Simulation summary

Task: estimate the r2SCAN-L result for AgAuAl2 (space group No. 6) (1 + 1 superlattice).
Answer: DOS within ~0.4 eV of EF 0.233 states/eV per atom

Task: estimate the v2-sregTM result for BaCaAg4 (space group Pmma) (2 + 2 superlattice).
Answer: DOS within ~0.4 eV of EF 0.452 states/eV per atom

Task: estimate the HSE06 result for Cu3Ag3Sn2 (space group No. 25) (1 + 1 superlattice).
Answer: DOS within ~0.4 eV of EF 0.223 states/eV per atom

Q: What does r2SCAN+SOC give for Sc3Sb2Te (space group No. 164)?
A: The DOS within ~0.4 eV of EF is 0.428 states/eV per atom.

Task: estimate the LAK result for YInN (space group No. 156) (2 + 2 superlattice).
Answer: DOS within ~0.4 eV of EF 0.392 states/eV per atom

Task: estimate the PBEsol result for Ba2Pt2InSnGe4 (space group No. 99) (2 + 2 superlattice).
Answer: DOS within ~0.4 eV of EF 0.353 states/eV per atom

Task: estimate the HSE06 result for CdHgTe2 (space group No. 129) (4 + 4 superlattice).
Answer: DOS within ~0.4 eV of EF 0.412 states/eV per atom

Task: estimate the mBEEF result for MnFeNi4GaSi (space group No. 123) (1 + 1 superlattice).
Answer: DOS within ~0.4 eV of EF 0.543 states/eV per atom, spin polarization near the Fermi level -37.35 % and largest single-site spin moment (m_max) 3.712 μ_B

Q: What does vdW-DF-cx give for Ir2SnPb (space group No. 187)?
A: The DOS within ~0.4 eV of EF is 0.489 states/eV per atom.

Q: What does r²SCAN give for Hf4InGaC2 (space group No. 164) (3 + 3 superlattice)?
A: The DOS within ~0.4 eV of EF is 0.263 states/eV per atom.

Q: What does v2-sregTM give for PdPtAuZn (space group No. 123) (1 + 1 superlattice)?
A: The DOS within ~0.4 eV of EF is 0.642 states/eV per atom.

Task: estimate the r²SCAN result for FePtAuCu (space group I-4m2).
Answer: DOS within ~0.4 eV of EF 0.585 states/eV per atom, spin polarization near the Fermi level -62.89 % and largest single-site spin moment (m_max) 3.385 μ_B